Calculated properties

1. D022 TaPt3 (I4/mmm): r2SCAN Pt d-band centre (occupied states only) -3.99 eV